compound & space group & case & theory & remark & result \\
\hline
orthorhombic ordered Mg$_{0.5}$Cd$_{0.5}$S$_{0.75}$Se$_{0.25}$ & Cmm2 & - & SCAN+rVV10 & doubtful: it includes the strain energy of another functional's geometry & energy per atom referenced to the Amm2 atomic arrangement -1.031 meV/atom \\
AgPtAu6 & I4/mmm & - & r2SCAN+rVV10 & doubtful: it includes the strain energy of another functional's geometry & E$_{form}$ -0.01 eV/atom \\
ZrHf4Co & P4/mmm & - & TM & - & density of states within about 0.2 eV of the Fermi energy 1.097 states/eV per atom \\
Cd8SeS3Te4 & Pm & - & hybrid DFT (HSE06) & - & computed min. direct gap 0.867 eV \\
rhombohedral ordered In$_{0.5}$Ga$_{0.5}$Sb$_{0.75}$As$_{0.25}$ & R3m & - & PET-OMAD-S (machine-learned potential) & - & lowest ω$_{opt}$(Γ) (< 0 if imaginary) 29.35 cm^-1 \\
monoclinic Ag$_{2}$Se$_{2}$SiTe$_{2}$Zn & C2 & under uniaxial strain of +2% in the [100] direction & PET-MAD-S 1.6 (machine-learned potential) & - & strain-induced change in total energy 1.468 meV/atom; σ (uniaxial, tension positive) 0.892 GPa \\
hexagonal PSr & P6$_{3}$/mmc & initial structure: NiAs type & DFT (LDA) & - & density of states within about 0.2 eV of the Fermi energy 1.165 states/eV per atom; average electron speed at the Fermi level 3.037 10⁵ m/s \\
tetragonal PtRu$_{3}$Si$_{4}$Zr$_{2}$ & P-4m2 & - & AM05 & - & volume per atom 15.4 Å³ per atom \\